Computed values

Task: estimate the DD-PBE0 on HSE06 geometries result for a pair made of carbon substituting for oxygen and carbon substituting for oxygen in alpha-aluminum(III) oxide (space group #167) (charge +1, spin 1/2, about C1 symmetry, nucleus: Al with 5 O at 1.86 to 1.98 Å and 1 C at 2.04 Å, 2.04 Å from the atom with the most spin) (remark: the sign means little, as η is near 1).
Answer: quadrupole coupling eQVzz/h of ²⁷Al 3.66 MHz

Task: estimate the PBEsol ΔSCF on r2SCAN+rVV10 geometries result for a C atom (in C4H12HfN2; bonded to 3 H and N; one of 4 alike) of the adsorbed product of the step Hf(NMe2)3* → Hf(NMe2)2* + NMe2* (earlier: Hf(NMe2)4 dissociates at its bond to NMe2) on clean anatase TiO2(101) surface (coverage 0.86 per nm²) (remark: not checked against measurements; the product may have lower forms).
Answer: core-level C 1s binding-energy shift (relative to C bonded to 3 H and N in gaseous Hf(NMe2)4, a mean over 8 such atoms) -0.39 eV